Simulation summary

Within r2SCAN+D3(BJ), Cu_i^× in PbGa2Br6 (space group R3, No. 146) (36-atom cell, μ_i = μ_i(pure element)) is found to have an energy of formation of 2.6 eV.
Within DFT-r2SCAN, Co4Hf6Si3Ge3 (space group Amm2, No. 38) is found to have a density of 10.87 g/cm^3, a mean nearest-neighbour (NN) spacing of 2.449 Å, a cell length a of 12.84 Å, a unit-cell parameter b of 3.833 Å, a lattice parameter c of 9.991 Å and an average nearest-neighbor distance around Si (CN = 9) of 2.613 Å.
Within DFT-PBEsol, a neutral Ni vacancy (next to 4 Co, 2 Ni and 6 Pd) in Co2Pd5Ni5 (space group C2/m) (36-atom cell) is found to have a density of states within about 0.4 eV of the Fermi energy of 1.286 states/eV per atom, a near-E_F spin polarization of -57.07 %, a net spin magnetic moment per cell of 25.89 Bohr magnetons and a maximum atom-resolved spin moment of 1.958 Bohr magnetons.
The (110) surface of MnFe2Ni (space group P4mm) (5.2 Å film) was studied in HISS, where its density of states within about 0.2 eV of the Fermi energy equals 0.194 states/eV per atom, its near-E_F spin polarization equals 21.82 % and its maximum atom-resolved spin moment equals 4.217 Bohr magnetons.
A two-dimensional structure of scandium thiophosphate was studied in N12-SX, where its computed largest spacing between adjacent energy levels near the Fermi level equals 3.122 eV and its computed energy gap between occupied and unoccupied states equals 3.122 eV.
The (100) face of GaAu2LaSi (space group P4/nmm, No. 129) (10.8 Å thick layer) was studied in WC (remark: doubtful: it includes the strain energy of another functional's geometry), where its surface formation energy equals 1.2 J/m².
Within MS2, delta-tungsten carbide is found to have a density of states within about 0.4 eV of the Fermi energy of 0.154 states/eV per atom.
Within HSEsol, Hf substituting for In (site 2 of 4) in In4AlAs3Sb2 (space group P1) (1 in 12) (remark: doubtful) is found to have a net spin magnetic moment per cell of 0.000 Bohr magnetons and a maximum atom-resolved spin moment of 0.000 Bohr magnetons.
A neutral Ni vacancy in Rh3NiB2 (space group C2/m) (36-atom cell) was studied in DFT-HSE06, where its density of states within about 0.4 eV of the Fermi energy equals 0.420 states/eV per atom.
Ru_Au^× in Zn2AuRu (space group P4/mmm, No. 123) (32-atom cell, μ_i = μ_i(pure element)) was studied in r2SCAN+SOC (remark: doubtful: it includes the strain energy of another functional's geometry), where its energy of formation equals 1.9 eV.
Zn3Mg4 (space group P63/m, No. 176) was studied in optPBE-vdW, where its density of states within about 0.4 eV of the Fermi energy equals 0.319 states/eV per atom.
Within DFT-PBEsol, the (100) face of AuCoBaP (space group P4/nmm, No. 129) (7.6 Å thick layer) is found to have a mean nearest-neighbour (NN) spacing of 2.539 Å, a vertical distance between the film's topmost and bottommost nuclei of 6.239 Å and a minimum interatomic distance of 2.120 Å.
Rh3YB2 (space group P6/mmm, No. 191) was studied in DFT-r2SCAN, where its cell length a equals 5.386 Å and its lattice parameter c equals 3.124 Å.
A (010)-oriented film of NiHf2GeSi (≈8-Å-thick layer, indices in the ordered crystal's lattice basis) was studied in DFT-PBEsol, where its cell length a equals 9.461 Å, its unit-cell parameter b equals 9.679 Å, its mean nearest-neighbour (NN) spacing equals 2.461 Å and its vertical height h between the lowest and highest atoms equals 6.099 Å.
The (110) face of Co4Rh (space group I4/mmm, No. 139) (7.2 Å thick layer) was studied in DFT-r2SCAN, where its surface formation energy equals 2.3 J/m².
The (11-20) face of Zn2RbCsP2 (space group P-3m1, No. 164) (10.2 Å thick layer) was studied in r2SCAN+D3(BJ)-ATM, where its E_vac − E_CBM equals 1.9 eV.